[DFT-r2SCAN] Ta₄₈CrSi₁₅ (space group P1): magnetic moment per atom = 0.00 μ_B/atom